Calculated properties

1. first-order saddle point along the gas-phase silylation pathway from NiCl$_2$ + SiH$_2$Cl$_2$ to Ni(SiHCl$_2$)Cl + HCl, triplet path: ωB97X-D3(BJ) Ni-Cl distance (breaking bond) 2.35 angstrom, Mayer bond order of the scissile nickel–chlorine bond 0.55, H-Si distance (breaking bond) 2.03 angstrom, Mayer bond order of the scissile hydrogen–silicon bond 0.24, interatomic distance R(Ni-Si) of the incipient bond 2.34 angstrom, Mayer bond index for the forming Ni-Si bond 0.65